First-principles data

Crystal  Symmetry  System  Functional  Ionisation energy [eV]
VSe2  Cmce  sheet, 1 layer  LDA  5.71
MgZn2Te3  Cc  (010) surface, 13.2 Å film  r²SCAN  5.58
ordered Mg₀.₅Cd₀.₂₅Zn₀.₂₅S(010)  Cm  9.9 Å film  r²SCAN  6.48
ordered Cs₀.₂Rb₀.₈Br(100)  Immm  9.8 Å film  r²SCAN  5.66